Computed values

Compound	Space group	Case	Functional	Theoretical minimum direct band gap [eV]
hafnium zirconium titanium oxide (HfZr2TiO8)	Cmmm, #65	ε_biax = -1% in the (001) plane	HSE06 hybrid DFT	4.179
PbSiC2	P3m1, #156	-	PBE0	1.923
strontium scandium zirconium oxide (SrSc2ZrO6)	P4/mmm, #123	at p = 3 GPa	DFT (PBEsol)	1.410
CsRbCl2	P-3m1	+3% biaxial strain in the (0001) plane	GW (G₀W₀@PBE)	7.597